First-principles data

| Compound | Space group | Case | Theory | Remark | Result |
|---|---|---|---|---|---|
| trigonal Mn$_{6}$N | P-31m, #162 | +0.8% (0001) biaxial strain | DFT (PBEsol) | - | electronic density of states near the Fermi level (within about 0.2 eV) 1.065 states/eV per atom; strain energy E$_{s}$ 2.125 meV atom⁻¹; average in-plane stress (tensile positive) 4.238 GPa |
| orthorhombic Zn$_{4}$SSe$_{3}$ | Pmmm, #47 | - | r2SCAN meta-GGA | - | volume 18.1 Å³ per atom |
| monoclinic Bi$_{2}$LuO$_{4}$F | C2/m, #12 | - | DFT (PBEsol) | - | static dielectric constant κ 48.4 |
| Ti3GeO8 | P-4m2 | - | rigid-ion Morse (force field) | - | volume 11.1 Å³ per atom |
| triclinic Ba$_{4}$Sr$_{2}$Se$_{3}$Te$_{3}$ | P-1, #2 | - | r2SCAN meta-GGA | doubtful | electron effective mass m* 0.40 m0 |
| rhombohedral CaInSCl | R3m, #160 | - | DFT-LDA | - | hole effective mass (harmonic mean over directions) 0.593 m0 |
| orthorhombic B$_{3}$N$_{2}$P | Imm2, #44 | +1.2% (100) biaxial strain | DFT (PBEsol) | - | minimum optical phonon frequency ω$_{min}$ at the Γ point (imaginary modes negative) 360.6 1/cm |
| hexagonal ScAlB$_{4}$ | P6/mmm, #191 | 2/2 SL | DFT (PBEsol) | - | ρ(300 K) 8.6 micro-ohm cm |
| rhombohedral CdHg$_{3}$Te$_{4}$ | R3m, #160 | - | optB88-vdW | - | volume 37.4 Å³ per atom |
| trigonal Al$_{3}$PAs$_{2}$ | P3m1, #156 | - | GFN1-xTB (tight binding) | - | minimum optical phonon frequency ω$_{min}$ at the Γ point (imaginary modes negative) 45.73 1/cm |
| AuBO2 | C2/c | - | rVV10 | - | formation energy -1.37 eV per atom |
| tetragonal NaCu$_{2}$PSe$_{4}$ | I-42m, #121 | - | DFT (PBEsol) | - | computed minimum vertical band gap 0.877 eV |